Computed values

formula; space group; case; functional; remark; result
orthorhombic Al2 Mg1 Pd1 Pt2 Zr3; Amm2; -; optPBE-vdW; doubtful: it includes the strain energy of another functional's geometry; formation energy -0.87 eV atom⁻¹
orthorhombic Au3 Sb2; Pbam; (010) facet, thickness t = 12.6 Å; PBEsol; -; surface energy σ 0.48 J/m^2
Ta3TiRu4Ni4Pt4; Immm; -; vdW-DF2; doubtful: it includes the strain energy of another functional's geometry; formation energy -0.37 eV atom⁻¹
AgCuF6; R-3; -; PBEsol; -; calculated band gap Eg 0.16 eV
hexagonal Au1 Mn4 N2 Ni1; P-6m2; (11-20) facet, thickness t = 4.2 Å; r2SCAN; -; net magnetic moment μ 2.07 μB/atom
trigonal Al2 Sc1 Si2; P-3m1; Mn_Sc center, x_Mn = 16.7%; PBEsol; -; "cell parameter a 4.100 Å; cell length c 6.151 Å; average of the 6 shortest interatomic distances from the doping site 2.686 Å; per-atom volume change ΔV/V0 -1.121 %"
tetragonal Pd14 Sb1 Sn1; P4/mmm; V_Pd⁰ center (site 3 of 5), 32-site supercell; r2SCAN; -; "average outward displacement of the defect's nearest neighbors -0.053 Å; maximum atomic displacement in the host lattice 0.068 Å"
orthorhombic Ca2 Ir1 Sr1; Cmcm; -; r2SCAN; -; "cell parameter a 4.262 Å; unit-cell edge length b 12.54 Å; cell length c 9.324 Å; density ρ 4.797 g/cm³; mean nearest-neighbour distance 2.980 Å; closest atom–atom distance 2.945 Å"